Q: What does PBE+D3(BJ) give for ScCuPCl in R3m (remark: doubtful)?
A: The density of states N(E) averaged over approximately EF ± 0.2 eV is 0.662 states/eV per atom.